Calculated properties

Q: What does optB88-vdW//rev-vdW-DF2 give for CH3C(O)2CHC(CH3)O on Rh(100) (remark: the same calculation in rev-vdW-DF2 missed its lab check)?
A: The formation energy (against CH4(g), H2O(g) and H2(g)) is 4.36 eV.

Task: estimate the rev-vdW-DF2 result for CHCHCHCH adsorbed on the Al-terminated Ni2Al3(10-11) surface (remark: this method missed its lab check).
Answer: formation energy (against CH4(g) and H2(g)) 3.82 eV